Computed values

Calculations on a sheet of WSSe (two layers, turned 180°, S over Se) with PBE+D3(BJ) (remark: doubtful) yield an electron affinity (EA) of 3.26 eV.
Calculations on ThGeTe (I4/mmm, no. 139) with PBEsol yield an E_form of -1.03 eV atom⁻¹.
Calculations on CoRhCrMn (P4/mmm, no. 123) (superlattice with 2/2 periodicity) with PET-OMat-S (machine-learned potential) yield a G_Hill of 80.33 GPa and a Hill-averaged Young's modulus of 212.2 GPa.
Calculations on ordered BaZr0.5Ti0.5O3 (P4/mmm, no. 123) (superlattice with 1/1 periodicity) with PBE (remark: doubtful) yield a me* of 0.70 m_e.
Calculations on ZnSrF4 (P4/mmm, no. 123) with PBEsol yield a mass per unit volume of 4.873 g/cm3, a mean nearest-neighbour distance of 2.276 Å, an a-axis length of 3.766 Å, a c of 5.502 Å and a mean Zn–neighbor distance (8 nearest neighbors) of 2.246 Å.
With GLLB-SC, we obtain for MgCd3Se2S2 (Cmm2) (1 + 1 superlattice) a me* of 0.18 m_e.
Calculations on MgZnO2 (P3m1) (2 + 2 superlattice) with CHGNet 0.3.0 (machine-learned potential) yield a mean atomic volume of 12.3 Å^3/atom.
With PBE, we obtain for Cu3NiCo4 (P2, no. 3) an E_form of 0.11 eV atom⁻¹.